DFT results

Compound, Symmetry, Theory, Direction-averaged optical dielectric constant, Directionally averaged long-wavelength refractive index
Rb2AcYTe3S, Pm, DFT (PBEsol), 5.969, 2.443
RbSiH2, C2, DFT (r2SCAN), 3.180, 1.783